SG4 predicts that Ta2GaC MAX phase in P63/mmc, no. 194 (at 16 GPa) has a volume of 13.1 Å³ per atom.